Computed values

Formula; Symmetry; Case; Functional; Remark; Result
bare, unpassivated NiSi(010) (space group No. 62, Pnma setting, b shortest); -; "surface Si atom (bonded to 4 Ni and Si, and to O of the adsorbate; 0.1 Å above the adsorbate-free surface's top heavy atom) beside reacted AlMe2(OiPr) (split into C4H10AlO (on Ni and Si) and CH3 (on Si)), θ = 0.44 nm⁻²"; r²SCAN ΔSCF on r²SCAN+rVV10 geometries; "its lab check passed, but had no case like this; the thin slab distorts; the surface is metastable, as it has a lower form; other products may be lower"; "core-level Si 2p3/2 binding energy (from the Fermi level, calibrated to one measured line) 100.03 eV; core-level Si 2p3/2 binding-energy shift (relative to the substrate's own line) 0.46 eV; initial-state part of the Si 2p3/2 shift (relative to the substrate's own line) 0.29 eV; final-state (screening) part of the Si 2p3/2 shift (relative to the substrate's own line) 0.17 eV"
Os (osmium); P63/mmc, #194; γ-line for a rigid shift of 1/3[-12-10] on the (10-10) plane; r2SCAN meta-GGA; "not checked against measurements; the true top may lie between two points"; "unstable stacking fault energy (also relaxed sideways) 1512 mJ/m²; fraction of the slip at the energy's maximum (also relaxed sideways) 0.33"